Computed values

We ran DFT-PBEsol on Ag<sub>4</sub>Al<sub>5</sub>Cu in No. 187 and found that its E<sub>form</sub> is -0.09 eV per atom.
We ran MACE-MPA-0 (machine-learned potential) on AsGa<sub>4</sub>PSb<sub>2</sub> in No. 40 and found that its E<sub>form</sub> is -0.25 eV per atom.
When AgO<sub>3</sub>W in No. 221 is calculated with WC (remark: doubtful: it includes the strain energy of another functional's geometry), the E<sub>form</sub> is -1.46 eV per atom.
When SrSnSe2 in R-3m is calculated with DFT (LDA) (remark: doubtful: it includes the strain energy of another functional's geometry), the E<sub>form</sub> is -1.19 eV per atom.
When AlGaSc<sub>2</sub>Se<sub>6</sub> in No. 146 is calculated with DFT-PBEsol, the E<sub>form</sub> is -1.14 eV per atom.
We ran DFT-PBEsol on AlC<sub>2</sub>Nb<sub>3</sub> in No. 194 and found that its E<sub>form</sub> is -0.64 eV per atom.
When GaGe<sub>2</sub>InS<sub>5</sub> in No. 156 is calculated with DFT-r2SCAN (remark: doubtful: it includes the strain energy of another functional's geometry), the E<sub>form</sub> is -0.43 eV per atom.
We ran DFT-PBE on AsISrZn in No. 25 (remark: doubtful: it includes the strain energy of another functional's geometry) and found that its E<sub>form</sub> is -0.75 eV per atom.
When rutile HfO<sub>2</sub> in No. 136 is calculated with SCAN, the E<sub>form</sub> is -3.88 eV per atom. When HfO2 (hafnia) is measured, the formation enthalpy is -1113 kJ/mol (298.15 K).
We ran PBE+U on CEuRe<sub>2</sub>Si in No. 63 and found that its E<sub>form</sub> is -0.21 eV per atom.
When Co<sub>4</sub>GeSi in No. 187 is calculated with WC (remark: doubtful: it includes the strain energy of another functional's geometry), the E<sub>form</sub> is -0.25 eV per atom.
We ran MACE-MPA-0+D3(BJ) (machine-learned potential) on Cd<sub>2</sub>HgMgTe<sub>4</sub> in No. 8 and found that its E<sub>form</sub> is -0.40 eV per atom.
We ran DFT (LDA) on Mo<sub>4</sub>SeTe<sub>7</sub> in No. 156 and found that its E<sub>form</sub> is -0.27 eV per atom.
We ran PBE+U on Eu<sub>3</sub>Li<sub>4</sub>Sn<sub>4</sub>Tm in No. 186 and found that its E<sub>form</sub> is -0.54 eV per atom.
When Si5Ge3 in P-43m is calculated with DFT-PBEsol, the E<sub>form</sub> is 0.01 eV per atom.
We ran DFT-PBE on NaLaTi2O6 in P4/mmm and found that its E<sub>form</sub> is -3.02 eV per atom.
We ran DFT-PBEsol on Bi<sub>2</sub>FeNi in No. 65 and found that its E<sub>form</sub> is 0.24 eV per atom.
When BiCu<sub>6</sub>Ga in No. 187 is calculated with PET-OMat-S (machine-learned potential), the E<sub>form</sub> is 0.10 eV per atom.
We ran DFT-PBEsol on F<sub>6</sub>Li<sub>2</sub>Mn in No. 136 and found that its E<sub>form</sub> is -2.68 eV per atom.
We ran PET-OMat-S+D3(BJ) (machine-learned potential) on In8Te4Se3S in P3m1 and found that its E<sub>form</sub> is -0.38 eV per atom.
We ran DFT (LDA) on GePt<sub>2</sub>SiTi<sub>2</sub> in No. 115 and found that its E<sub>form</sub> is -0.96 eV per atom.
We ran MACE-MPA-0+D3(BJ) (machine-learned potential) on B<sub>2</sub>NP in No. 187 and found that its E<sub>form</sub> is 0.06 eV per atom.
We ran DFT-PBE on Si<sub>4</sub>TiZr in No. 38 and found that its E<sub>form</sub> is -0.60 eV per atom.
We ran DFT-r2SCAN on a sheet of Sb4Se3Te3 and found that its E<sub>form</sub> is -0.20 eV per atom.